the reaction AlH(N(CH3)3)* → Al(N(CH3)3)* + H* on Ni(111) | harmonic transition-state theory on r2SCAN+rVV10//rev-vdW-DF2 (remark: the same calculation in rev-vdW-DF2 missed its lab check on barriers) | log10 of the backward rate constant in s⁻¹ (300 °C, per site at unit coverages): 11.4
dissociation of adsorbed MoCl<sub>5</sub> into adsorbed MoCl<sub>4</sub> and Cl on B-precovered Mo(110) (23.2 B atoms per nm²), periodic surface cell of 1.12 square nanometres | harmonic transition-state theory on optB88-vdW//rev-vdW-DF2 (remark: the same calculation in rev-vdW-DF2 missed its lab check on clean surfaces' barriers; an adsorbed state may be short-lived; the saddle is mainly another motion than the bond's breaking; further bonds break past the saddle) | log10 of the backward rate constant in s⁻¹ (300 °C, per site at unit coverages): -14.9